DFT results

| crystal | space group | system | theory | remark | surface formation energy [J/m²] |
|---|---|---|---|---|---|
| InAg3I6 | #5 | (310) surface plane | r²SCAN+rVV10 | - | 0.20 |
| NbAlO4 | #60 | (101) surface plane | DFT-r2SCAN | - | 1.23 |
| Sn2BeMgAs4 | #82 | (121) surface plane | r²SCAN+rVV10 | - | 0.86 |
| Ti5AuN4 | #194 | (0001) surface plane | DFT-PBEsol | - | 1.96 |
| MnNb36Si23 | #25 | (110) surface plane | DFT-r2SCAN | - | 2.22 |
| Hg4SeS3 | C2 | (010) surface | DFT-r2SCAN | - | 0.19 |
| Cd4Te3Se | #25 | (122) surface plane | r²SCAN+rVV10 | - | 0.39 |
| ReNb | #65 | (010) surface plane | DFT-r2SCAN | - | 2.76 |
| AcGe2 | I41/amd | (105) surface | DFT-r2SCAN | - | 0.63 |
| Ag3PmTe3 | #148 | (10-11) surface plane | r²SCAN+rVV10 | - | 0.47 |
| Ir2Sc2O7 | #227 | (110) surface plane | DFT-r2SCAN | - | 1.77 |
| TiBe12 | I4/mmm | (211) surface | DFT-r2SCAN | - | 2.60 |
| W5Ta | #65 | (001) surface plane | DFT-r2SCAN | - | 3.43 |
| MnMg6O8 | #225 | (311) surface plane | r²SCAN+U+rVV10 | may be polar | 2.19 |
| SnTe2 | #164 | (01-11) surface plane | r²SCAN+rVV10 | - | 0.34 |
| AgSb15Si16Te48 | #146 | (0001) surface plane | r²SCAN+rVV10 | - | 0.15 |
| Co8MnY3 | #160 | (01-12) surface plane | DFT-r2SCAN | - | 1.62 |
| W2Mn3Si | P63/mmc | (11-20) surface | DFT-r2SCAN | - | 2.44 |
| Cs2Te3 | #36 | (001) surface plane | DFT-r2SCAN | - | 0.14 |
| WC-type ZrSe | - | (10-10) surface plane | DFT-PBEsol | - | 1.56 |
| Bi2GaO5 | Cc | (20-1) surface | DFT-r2SCAN | may be polar | 0.69 |
| Ca3PdN | Pm-3m | (210) surface | r²SCAN+rVV10 | - | 0.96 |
| In2SiSe | #122 | (110) surface plane | r²SCAN+rVV10 | - | 0.67 |
| TiMgHo2O6 | #14 | (11-3) surface plane | DFT-r2SCAN | - | 1.48 |
| Hf2N | #164 | (01-13) surface plane | DFT-r2SCAN | - | 2.38 |
| Al2Ni6Gd3 | #229 | (310) surface plane | DFT-r2SCAN | - | 1.60 |
| CoVZr | #38 | (213) surface plane | DFT-r2SCAN | - | 2.28 |
| In5MgLa | #123 | (100) surface plane | DFT-r2SCAN | - | 0.65 |
| Ga2Au2Te3Se | #5 | (10-1) surface plane | r²SCAN+rVV10 | - | 0.33 |
| Y3Ge2 | P4/mbm | (100) surface | DFT-r2SCAN | - | 1.17 |
| Ga2Ba4NaB8O18Br3 | #102 | (210) surface plane | DFT-r2SCAN | perhaps lowered by a distortion | 0.88 |
| SnHgAg2TeSe3 | #8 | (11-1) surface plane | DFT-r2SCAN | - | 0.25 |